Computed values

Within r²SCAN+U, ErCrO4 (space group I41/a) is found to have an electron effective mass of 2.20 m₀. Within DFT (r2SCAN), Co2Sc2Ge2C (space group No. 12) is found to have an electric field gradient Vzz at C of -2.99 ×10²¹ V/m² and a C-site field-gradient asymmetry parameter of 0.44.